fluorapatite (Ca5(PO4)3F): calculated and measured properties

### Bulk modulus
| source | value | notes |
|---|---|---|
| r2SCAN | 94.8 GPa | calculated |
| revTPSS | 87 GPa | calculated |
| PET-OMat, Reuss's bound at 300 K, on a structure that the potential relaxed and DFT didn't | 73.4 GPa | calculated |
| PBE0 | 88 GPa | calculated |
| r²SCAN+D4 | 97.6 GPa | calculated |
| B3LYP | 83.3 GPa | calculated |
| SCAN | 97.6 GPa | calculated |
| revPBE | 69.9 GPa | calculated |
| BLYP | 74.8 GPa | calculated |
| PBE | 80.4 GPa | calculated |
| r²SCAN+rVV10 | 99.6 GPa | calculated |
| BLYP, Reuss's bound, as under hydrostatic pressure | 72 GPa | calculated |
| PET-OMAD, Reuss's bound at 300 K, on a structure that the potential relaxed and DFT didn't | 83.2 GPa | calculated |
| HSE06 | 87.5 GPa | calculated |
| lab | 94 GPa | apatite, powder, natural mineral, isotropic compact, extrapolated from high pressure to full density, ultrasonic wave propagation |
| lab | 98 GPa | fluorapatite |

### Transverse speed of sound
| source | value | notes |
|---|---|---|
| r2SCAN | 3.73 km/s | calculated |
| lab | 3.81 km/s | fluorapatite, isotropic polycrystalline average |

### Longitudinal speed of sound
| source | value | notes |
|---|---|---|
| r2SCAN | 6.93 km/s | calculated |
| lab | 6.8 km/s | fluorapatite, isotropic polycrystalline average |

### Density
| source | value | notes |
|---|---|---|
| r2SCAN | 3.21 g/cm³ | calculated |
| lab | 3.18 g/cm³ | fluorapatite, synthetic |
| lab | 3.2007 g/cm³ | fluorapatite, 298 K, X-ray diffraction |
| lab | 3.2 g/cm³ | fluorapatite, specific gravity |

### Lattice constant a
| source | value | notes |
|---|---|---|
| PBE | 9.503 Å | calculated |
| HSE06 | 9.417 Å | calculated |
| r2SCAN | 9.357 Å | calculated |
| vdW-DF3-opt2 | 9.356 Å | calculated |
| r²SCAN+D4 | 9.331 Å | calculated |
| PBE0 | 9.411 Å | calculated |
| HSE06+D3 | 9.293 Å | calculated |
| revPBE | 9.638 Å | calculated |
| AM05 | 9.395 Å | calculated |
| B3LYP | 9.506 Å | calculated |
| BLYP | 9.616 Å | calculated |
| LDA | 9.196 Å | calculated |
| optB88-vdW | 9.392 Å | calculated |
| PBEsol | 9.343 Å | calculated |
| lab | 9.391 Å | fluorapatite, single crystal, natural mineral, minor REE and Cl |
| lab | 9.368 Å | fluorapatite, 298 K, X-ray diffraction |

### Static dielectric constant
| source | value | notes |
|---|---|---|
| r2SCAN | 9.81 | calculated |
| lab | 10.4 | fluorapatite, single crystal, along c, at 1 kHz, melt-grown, 5 wt% CaF2 deficient |
| lab | 9.5 | fluorapatite, single crystal, in the basal plane, at 1 kHz, melt-grown, 5 wt% CaF2 deficient |
| lab | 10.02 | apatite, in the basal plane |
| lab | 7.62 | apatite, along c |